Calculated properties

Formula  Symmetry  Method  m<sub>e</sub>* [m_e]
InAlP<sub>2</sub>  P-4m2, tetragonal  LDA  0.34